{"compound": "CH4* → CH3* + H* on Ru(10-15)", "method": "harmonic transition-state theory on r2SCAN+rVV10//rev-vdW-DF2", "remark": "the same calculation in rev-vdW-DF2 missed its lab check on barriers", "decadic logarithm of the forward rate coefficient in s⁻¹ at 200 °C": 7.6, "decadic logarithm of the forward rate coefficient in s⁻¹ at 300 °C": 8.4, "decadic logarithm of the forward rate coefficient in s⁻¹ at 400 °C": 8.9, "log10(k_rev/s⁻¹) at 300 °C, per site at unit coverages": 3.5, "log10 of the fraction of gas-phase collisions with the surface that lead to reaction at 300 °C": -1.7}
{"compound": "elementary step *TaI → *Ta + *I on the Al-terminated (110) surface of Al3Ta", "method": "harmonic transition-state theory on r2SCAN+rVV10//rev-vdW-DF2", "remark": "the same calculation in rev-vdW-DF2 missed its lab check on barriers", "decadic logarithm of the forward rate coefficient in s⁻¹ at 200 °C": 1.8, "decadic logarithm of the forward rate coefficient in s⁻¹ at 300 °C": 3.6, "decadic logarithm of the forward rate coefficient in s⁻¹ at 400 °C": 4.9, "log10(k_rev/s⁻¹) at 300 °C, per site at unit coverages": 10.5}
{"compound": "CH3N(ads) → CH3(ads) + N(ads) on Si-terminated Mo3Si(110)", "method": "harmonic transition-state theory on optB88-vdW//rev-vdW-DF2", "remark": "the same calculation in rev-vdW-DF2 missed its lab check on barriers", "decadic logarithm of the forward rate coefficient in s⁻¹ at 200 °C": -5.2, "decadic logarithm of the forward rate coefficient in s⁻¹ at 300 °C": -2.0, "decadic logarithm of the forward rate coefficient in s⁻¹ at 400 °C": 0.3, "log10(k_rev/s⁻¹) at 300 °C, per site at unit coverages": -1.7}
{"compound": "dissociation of adsorbed AlH2(Me-amd) into adsorbed AlH2 and adsorbed Me-amd on Ni(111)", "system": "Me-amd: N,N'-dimethylacetamidinate", "method": "harmonic transition-state theory on RPBE//rev-vdW-DF2", "remark": "a reactant or product has no intact minimum; further bonds break past the saddle", "decadic logarithm of the forward rate coefficient in s⁻¹ at 200 °C": 0.1, "decadic logarithm of the forward rate coefficient in s⁻¹ at 300 °C": 2.4, "decadic logarithm of the forward rate coefficient in s⁻¹ at 400 °C": 4.0, "log10 of the fraction of gas-phase collisions with the surface that lead to reaction at 300 °C": -11.8}
{"compound": "CoCl2* + H* -> CoCl* + HCl* on Al/Co-terminated CoAl (110)", "method": "harmonic transition-state theory on rev-vdW-DF2", "remark": "this method missed its lab check on barriers; the program warned about an electronic state", "log10 of the site-normalized forward rate constant in s⁻¹ at unit coverages, 200 °C": -8.9, "log10 of the site-normalized forward rate constant in s⁻¹ at unit coverages, 300 °C": -4.8, "log10 of the site-normalized forward rate constant in s⁻¹ at unit coverages, 400 °C": -2.0, "log10(k_rev/s⁻¹) at 300 °C, per site at unit coverages": 6.4}
{"compound": "MoF5* → MoF4* + F* on Mo(321)", "method": "harmonic transition-state theory on RPBE//rev-vdW-DF2", "remark": "it probably has a faster way to split", "decadic logarithm of the forward rate coefficient in s⁻¹ at 200 °C": 12.4, "decadic logarithm of the forward rate coefficient in s⁻¹ at 300 °C": 12.4, "decadic logarithm of the forward rate coefficient in s⁻¹ at 400 °C": 12.4, "log10(k_rev/s⁻¹) at 300 °C, per site at unit coverages": 0.0, "log10 of the fraction of gas-phase collisions with the surface that lead to reaction at 300 °C": 0.0}
{"compound": "CH3N(C)CHCH(O)N(CH)CH3* → CH3N(C)CH(O)CHN(C)CH3* + H* on Co(0001)", "method": "harmonic transition-state theory on rev-vdW-DF2", "remark": "this method missed its lab check on barriers", "decadic logarithm of the forward rate coefficient in s⁻¹ at 200 °C": 12.3, "decadic logarithm of the forward rate coefficient in s⁻¹ at 300 °C": 12.5, "decadic logarithm of the forward rate coefficient in s⁻¹ at 400 °C": 12.6, "log10(k_rev/s⁻¹) at 300 °C, per site at unit coverages": 6.5}
{"compound": "Mo(CO)5(ads) → Mo(CO)4(ads) + CO(ads) on Si-terminated t-MoSi2(112)", "method": "harmonic transition-state theory on rev-vdW-DF2", "remark": "this method missed its lab check on barriers", "decadic logarithm of the forward rate coefficient in s⁻¹ at 200 °C": 8.1, "decadic logarithm of the forward rate coefficient in s⁻¹ at 300 °C": 8.8, "decadic logarithm of the forward rate coefficient in s⁻¹ at 400 °C": 9.3, "log10(k_rev/s⁻¹) at 300 °C, per site at unit coverages": 6.3}